interstitial H near the interface of amorphous SiO2 on β-Ga2O3(010) (0.0 Å into the β-Ga2O3 from interface 2, bonded to 1 O at charge +1, bonded to 1 Ga at charge -1) was studied in hybrid DFT (HSE06) (remark: one site in one model; one charge is only metastable; this method missed its lab check), where its ε(+1/-1) − E_VBM(β-Ga2O3) equals 4.36 eV, its transition level below conduction band of β-Ga2O3 (+1/-1) equals -0.17 eV, its +1/-1 CTL referenced to the VBM of amorphous SiO2 equals 4.09 eV and its energy from the +1/-1 transition level up to the amorphous SiO2 CBM equals 3.38 eV.
Within DFT (r2SCAN), C on O's site near the interface of amorphous Al2O3 on β-Ga2O3(-201) (interface 1, 3.4 Å deep in β-Ga2O3) (remark: one site in one model; the same calculation in HSE06 missed its lab check) is found to have an ε(+2/+1) − E_VBM(β-Ga2O3) of 1.95 eV and an ε(+1/-1) − E_VBM(β-Ga2O3) of 2.07 eV.